DFT results

HSE06 run on Nb3N (#62), Zr on the Nb site (14-fold site), 1 out of 24 (remark: doubtful: the cell isn't fully relaxed) finished: ΔE_sub = -0.2 eV
optB88-vdW run on ordered Ba0.5Sr0.5RuO3 (#121), Sb on the Ru site, 1 out of 6 (remark: doubtful: it includes the strain energy of another functional's geometry) finished: ΔE_sub = 0.3 eV
optB88-vdW run on ZrY3O (#166), W on the Zr site, 1 out of 7 (remark: doubtful: it includes the strain energy of another functional's geometry) finished: ΔE_sub = 1.3 eV
PBEsol run on Al3CuNi3Pt (#99), Pd on the Pt site, 1 out of 4 finished: ΔE_sub = 0.1 eV
r2SCAN run on FeNaFr2Cl6 (#225), Ti on the Fe site, 1 out of 4 (remark: doubtful: the run may have ended in a false, metastable or unconverged electronic or spin state) finished: ΔE_sub = -3.5 eV
BEEF-vdW run on Zn3BaP3 (#223), Mg on the Zn site, 1 out of 12 (remark: doubtful: it includes the strain energy of another functional's geometry) finished: ΔE_sub = -0.4 eV
r²SCAN+D4 run on BiAt (#12), Sb on the Bi site (3-fold site), 1 out of 12 finished: ΔE_sub = 0.0 eV
vdW-DF-C09 run on IrNiCuS4 (#74), Rh on the Ir site, 1 out of 4 (remark: doubtful: it includes the strain energy of another functional's geometry) finished: ΔE_sub = -0.4 eV
r²SCAN+D3(BJ)-ATM run on RbZn2BO3Br2 (R32), Ga substituting for Zn, 1 in 8 finished: ΔE_sub = 1.6 eV
MS0 run on ZrPd3Ge2 (Pmc21), Na substituting for Zr, 1 in 4 (remark: doubtful: it includes the strain energy of another functional's geometry) finished: ΔE_sub = 1.7 eV
PBEsol run on AlN (R3m), C substituting for N (site 2 of 5), 1 in 35 finished: ΔE_sub = 5.2 eV
r2SCAN run on Al4PtRu3 (#47), Cd on the Al site (next to 6 Al and 8 Ru), 1 out of 16 (remark: doubtful) finished: ΔE_sub = 3.0 eV
PET-OMat-S (machine-learned potential) run on Rh2SrP2 (#154), Ru on the Rh site (site 2 of 2), 1 out of 12 finished: ΔE_sub = 0.2 eV
r²SCAN+SOC run on RuSn2 (I4/mcm), Rh substituting for Ru, 1 in 8 (remark: doubtful: it includes the strain energy of another functional's geometry) finished: ΔE_sub = -0.9 eV
optB88-vdW run on Sn3PtS5Te3 (Cm), Bi substituting for Sn (site 1 of 3), 1 in 6 (remark: doubtful: it includes the strain energy of another functional's geometry) finished: ΔE_sub = 0.6 eV
MACE-MPA-0 (machine-learned potential) run on ordered Rb2K0.5Na0.5Sb (#187), As on the Sb site (next to 3 K and 8 Rb), 1 out of 8 finished: ΔE_sub = 0.3 eV
MACE-MPA-0 (machine-learned potential) run on SnHf3Se6Te2, As on the Te site (next to 3 Hf) in a sheet, 1 out of 6 finished: ΔE_sub = 1.1 eV
PET-OMAD-S (machine-learned potential) run on Hg2SnSiAs4 (I-4), Al substituting for Hg (site 2 of 2), 1 in 8 finished: ΔE_sub = -0.5 eV
MACE-MPA-0 (machine-learned potential) run on β-K2SO4-type Ba2SiO4, Sc on the Ba site (20-fold site), 1 out of 8 finished: ΔE_sub = 0.9 eV
SevenNet-0+D3(BJ) (machine-learned potential) run on Hf2Ge3SiN8 (Cm), In substituting for Ge (3-fold site), 1 in 6 finished: ΔE_sub = 0.8 eV
HSE06 run on MnLi2Br5 (#8), Ti on the Mn site, 1 out of 4 (remark: doubtful: it includes the strain energy of another functional's geometry) finished: ΔE_sub = -2.3 eV
HSE06 run on cubic BaF2 (#225), Ca on the Ba site, 1 out of 8 (remark: doubtful: it includes the strain energy of another functional's geometry) finished: ΔE_sub = 0.5 eV
r2SCAN run on Zn3Ta2O8 (C2/c), Bi substituting for Zn (site 1 of 2), 1 in 6 finished: ΔE_sub = 3.5 eV
PET-MAD-S 1.6 (machine-learned potential) run on Pt3Al (Pm-3m), Pb substituting for Al, 1 in 8 finished: ΔE_sub = 2.6 eV
r²SCAN+SOC run on InCuS2 (#160), Cl on the S site (next to 1 Cu and 3 In), 1 out of 14 finished: ΔE_sub = 1.1 eV
PBEsol run on CsLiTlBi (R3m), Sb substituting for Bi, 1 in 8 finished: ΔE_sub = -0.2 eV
r2SCAN run on Fe2Ca2Ge2N (#12), O on the N site, 1 out of 4 finished: ΔE_sub = -3.6 eV
PBEsol run on ReInBa2O6 (#225), Cd on the In site, 1 out of 4 finished: ΔE_sub = 0.4 eV
HSE06+D3(BJ) run on SbP5 (#8), Te on the P site (site 2 of 5), 1 out of 30 (remark: doubtful: it includes the strain energy of another functional's geometry) finished: ΔE_sub = 0.9 eV
MS-PBEl run on GeS2 (#122), In on the Ge site, 1 out of 16 (remark: doubtful: it includes the strain energy of another functional's geometry) finished: ΔE_sub = 1.2 eV
PBEsol run on InFe7N2 (#225), C on the N site, 1 out of 8 finished: ΔE_sub = 0.7 eV
HSE06 run on InAg5 (#160), Zn on the In site, 1 out of 4 (remark: doubtful: it includes the strain energy of another functional's geometry) finished: ΔE_sub = -0.2 eV